Within r²SCAN (VASP), Al_Si at the (4,4) quadruple Shockley stacking fault (4SSF) on (0001) in silicon carbide (space group P63mc) (4H stacking, Zhdanov indices ordered towards the Si face, total charge -1 e) (remark: not checked against measurements; uncertain by about 0.01 eV from the potential step across the fault) is found to have a segregation energy (on the site nearest the fault plane, negative if bound, from the bulk's hexagonal site, from the side of the polar fault on which the guest's energy is lower) of 0.131 eV.